| Crystal | Symmetry | Case | Method | Remark | E<sub>f</sub> [eV atom⁻¹] | measured |
|---|---|---|---|---|---|---|
| AlInYN<sub>3</sub> | P3m1, #156 | - | DFT (PBEsol) | - | -0.88 | - |
| NiC | Cmcm, #63 | - | rSCAN | doubtful: it includes the strain energy of another functional's geometry | 0.60 | - |
| PtPdTe2SeS | Pm | 1 + 1 superlattice | PBE+D3(BJ) | - | -0.36 | - |
| Sc<sub>2</sub>CsCAs | P4mm, #99 | - | DFT (PBEsol) | - | -0.44 | - |
| TiNbMo2 | C2/m | - | r2SCAN+SOC | doubtful: it includes the strain energy of another functional's geometry | -0.07 | - |
| NiCoPd<sub>2</sub>Ge<sub>2</sub>Si<sub>2</sub> | Pm, #6 | 1 + 1 superlattice | DFT (PBEsol) | - | -0.46 | - |
| ordered Cd<sub>0.75</sub>Hg<sub>0.25</sub>Se<sub>0.25</sub>S<sub>0.25</sub>Te<sub>0.5</sub> | P3m1, #156 | 2 + 2 superlattice | DFT (PBEsol) | - | -0.38 | - |
| AuLiMg<sub>2</sub> | R-3m, #166 | 2 + 2 superlattice | SevenNet-l3i5 (machine-learned potential) | - | -0.41 | - |
| Re<sub>2</sub>NbTi | C2/m, #12 | - | LAK | - | -0.33 | - |
| AlAgSeS | I2<sub>1</sub>2<sub>1</sub>2<sub>1</sub>, #24 | 1 + 1 superlattice | DFT (PBEsol) | - | -0.66 | - |
| Ta2AsP | Cm | - | WC | doubtful: it includes the strain energy of another functional's geometry | -0.78 | - |
| Mo<sub>2</sub>VTaTi<sub>2</sub> | Imm2, #44 | 1 + 1 superlattice | PET-OMAD-S (machine-learned potential) | - | 0.11 | - |
| AlKF<sub>4</sub> | I-4m2, #119 | - | PET-MAD-S 1.6 (machine-learned potential) | - | -3.53 | - |
| ordered Cd<sub>0.25</sub>Mg<sub>0.75</sub>Se<sub>0.5</sub>S<sub>0.5</sub> | Pm, #6 | 2 + 2 superlattice | WC | - | -1.17 | - |
| MoVSSeTe<sub>2</sub> | P3m1, #156 | 1 + 1 superlattice | PBE+D3(BJ) | - | -0.54 | - |
| MgLi<sub>2</sub>GeO<sub>4</sub> | C2/m, #12 | - | revPBE+D3(BJ) | doubtful: it includes the strain energy of another functional's geometry | -2.22 | - |
| ordered In<sub>0.5</sub>Ga<sub>0.5</sub>P<sub>0.5</sub>As<sub>0.5</sub> | Pmm2, #25 | - | DFT (PBE) | - | -0.28 | - |
| ordered ZrSi<sub>0.5</sub>Ge<sub>0.5</sub>O<sub>4</sub> | I-4, #82 | - | DFT (PBE) | doubtful: it includes the strain energy of another functional's geometry | -2.74 | - |
| Cd2ZnS3 | P3m1 | - | rSCAN | doubtful: it includes the strain energy of another functional's geometry | -0.82 | - |
| MnSb | P6<sub>3</sub>/mmc, #194 | - | MACE-MPA-0 (machine-learned potential) | - | -0.06 | formation enthalpy -27.2 kJ/mol (hexagonal, 298 K) |
| Cu<sub>3</sub>Pt<sub>2</sub>Co | P3m1, #156 | - | DFT (PBEsol) | - | -0.02 | - |
| P-AlTi<sub>3</sub>C | - | - | DFT-LDA | doubtful: it includes the strain energy of another functional's geometry | -0.65 | - |
| AlGa<sub>3</sub>N<sub>2</sub>SbP | Cm, #8 | 1 + 1 superlattice | MACE-MPA-0 (machine-learned potential) | - | -0.21 | - |
| ordered Zr<sub>0.5</sub>Ti<sub>0.5</sub>Si | P2<sub>1</sub>/m, #11 | - | DFT (r2SCAN) | - | -0.86 | - |